DFT results

Gd3BiO7 [P-1] was studied in DFT (r2SCAN), where its hole mass (at 2° from b) equals 3.2 m_e, its hole mass (normal to the bc plane) equals 5.6 m_e and its hole mass (at 4° from the normal to the ab plane) equals 14 m_e.

Within DFT (r2SCAN), K2Hg(NO3)2 [C2/m] is found to have a hole mass (along b) of 1.2 m_e, a hole mass (at 6° from c) of 12 m_e and a hole mass (at 6° from the normal to the bc plane) of 50 m_e.

Tl2HgSnI4 [C2/m] was studied in r2SCAN+rVV10, where its hole mass (at 13° from c) equals 0.45 m_e, its hole mass (along b) equals 0.59 m_e and its hole mass (at 13° from the normal to the bc plane) equals 0.72 m_e.

La4SiO8 [Pnma] was studied in DFT (r2SCAN), where its hole mass (along c) equals 1.3 m_e and its hole mass (along b) equals 4.2 m_e.

Within r2SCAN+rVV10, C12H14ClN5O2S [P-1] is found to have a hole mass (at 16° from [111]) of 5.1 m_e, a hole mass (at 13° from [1−10]) of 13 m_e and a hole mass (at 25° from [11−1]) of 21 m_e.

Rb2Pb2S3 [C2/c] was studied in r2SCAN+rVV10, where its hole mass (at 8° from [10−1]) equals 1.1 m_e, its hole mass (at 19° from [101]) equals 1.5 m_e and its hole mass (along b) equals 1.7 m_e.

YBiO2S [P3m1] was studied in DFT (r2SCAN), where its hole mass (in the ab plane) equals 1.5 m_e and its hole mass (along c) equals 0.35 m_e.

alpha-cristobalite SiO2 [P41212] was studied in DFT (r2SCAN), where its hole mass (in the ab plane) equals 2.6 m_e and its hole mass (along c) equals 2.2 m_e.

K2NaTiF6 [Immm] was studied in r2SCAN+U, where its hole mass (along c) equals 19 m_e, its hole mass (along a) equals 34 m_e and its hole mass (along b) equals 43 m_e.

Na4MgF6 [R-3c] was studied in DFT (r2SCAN), where its hole mass (in the ab plane) equals 14 m_e and its hole mass (along c) equals 32 m_e.

Mg3(AsO4)2 [P21/c] was studied in DFT (r2SCAN), where its hole mass (at 5° from a) equals 3.8 m_e, its hole mass (at 5° from the normal to the ab plane) equals 19 m_e and its hole mass (along b) equals 42 m_e.

RbTl2Ga3F12 [R-3m] was studied in DFT (r2SCAN), where its hole mass (in the ab plane) equals 13 m_e and its hole mass (along c) equals 38 m_e.

Within DFT (r2SCAN), Nd3SbO7 [Cmcm] is found to have a hole mass (along b) of 1.1 m_e, a hole mass (along a) of 2.4 m_e and a hole mass (along c) of 5.1 m_e.

Within r2SCAN+rVV10, C18H18Cl2O [P-1] is found to have a hole mass (at 17° from [1−1−1]) of 14 m_e and a hole mass (at 7° from [101]) of 36 m_e.

Within r2SCAN+U+rVV10, RbScVCl6 [P-31c] is found to have a hole mass (in the ab plane) of 44 m_e.

Within r2SCAN+rVV10, K2GaNpCl6 [R3] is found to have a hole mass (in the ab plane) of 17 m_e and a hole mass (along c) of 45 m_e.

Cs3TaF8 [P63mc] was studied in DFT (r2SCAN), where its hole mass (along c) equals 4.7 m_e.

Within DFT (r2SCAN), Cs4RbF5 [I4/m] is found to have a hole mass (in the ab plane) of 5.7 m_e and a hole mass (along c) of 1.1 m_e.

CuRhO2 [P63/mmc] was studied in DFT (r2SCAN), where its hole mass (in the ab plane) equals 1.8 m_e and its hole mass (along c) equals 6.8 m_e.

Within r2SCAN+U+rVV10, RbSnVCl6 [P312] is found to have a hole mass (in the ab plane) of 1.7 m_e and a hole mass (along c) of 12 m_e.

CeHBr2 [R3m] was studied in r2SCAN+rVV10, where its hole mass (in the ab plane) equals 34 m_e.

(H3O)(HF)F [P21/c] was studied in r2SCAN+rVV10, where its hole mass (at 21° from [101]) equals 4.0 m_e, its hole mass (along b) equals 5.2 m_e and its hole mass (at 30° from a) equals 16 m_e.

C23H16O [P-1] was studied in r2SCAN+rVV10, where its hole mass (at 8° from c) equals 5.8 m_e and its hole mass (at 8° from the normal to the bc plane) equals 10 m_e.

Within r2SCAN+U, K2Mn(SO4)F3 [Pbcn] is found to have a hole mass (along c) of 2.4 m_e and a hole mass (along b) of 35 m_e.

Within r2SCAN+rVV10, RbBiCl4 [C2/c] is found to have a hole mass (at 2° from [10−1]) of 1.9 m_e, a hole mass (at 7° from [101]) of 2.5 m_e and a hole mass (along b) of 4.7 m_e.

Mn2FeGaO6 [P1] was studied in r2SCAN+U, where its hole mass (at 14° from the normal to the ac plane) equals 1.1 m_e, its hole mass (at 24° from c) equals 4.2 m_e and its hole mass (at 10° from a) equals 5.2 m_e.

Cs4Pb3F10 [I4/mmm] was studied in DFT (r2SCAN), where its hole mass (in the ab plane) equals 0.40 m_e.

GdTmAg2Te4 [Cmm2] was studied in r2SCAN+rVV10, where its hole mass (along c) equals 0.36 m_e, its hole mass (along b) equals 0.47 m_e and its hole mass (along a) equals 0.50 m_e.

KNa2NiO2 [P21/c] was studied in DFT (r2SCAN), where its hole mass (at 10° from a) equals 8.1 m_e and its hole mass (at 10° from the normal to the ab plane) equals 32 m_e.

Within r2SCAN+rVV10, Rb2TaSeCl5 [I4mm] is found to have a hole mass (in the ab plane) of 2.1 m_e and a hole mass (along c) of 0.91 m_e.

Within r2SCAN+rVV10, Rb2La2CeS6 [C2/m] is found to have a hole mass (along b) of 1.5 m_e, a hole mass (at 4° from a) of 1.7 m_e and a hole mass (at 4° from the normal to the ab plane) of 6.4 m_e.

Within r2SCAN+rVV10, RbK2AsCl6 [R3] is found to have a hole mass (in the ab plane) of 6.8 m_e and a hole mass (along c) of 5.6 m_e.